DFT results

DFT (r2SCAN) run on an extra Rh atom in amorphous Si4O5N2, charge -1, mean over cells' lowest sites (remark: this method missed its lab check; a learned potential made the glass) finished: nearest-neighbour distance from Rh = 2.03 Å